Simulation summary

When the reaction O-H* + InCl3 → O-InCl2* + HCl (first ligand exchange) on hydroxylated rutile SnO2 (110) surface with terminal and bridging OH densities of 4.7 and 4.7 nm⁻² respectively (in-plane supercell area 1.29 nm²) is calculated with transition-state theory on HSE06-D3(BJ)//r2SCAN+rVV10 (remark: r2SCAN+rVV10 missed its lab check on barriers; other bonds change too; sensitive to the slab's thickness; the products lie above the transition state), the lg(k/s⁻¹), adsorbed state → TS, at 100 °C is -1.7, the lg(k/s⁻¹), adsorbed state → TS, at 200 °C is 1.3, the lg(k/s⁻¹), adsorbed state → TS, at 300 °C is 3.3 and the lg(k/s⁻¹), adsorbed state → TS, at 400 °C is 4.7.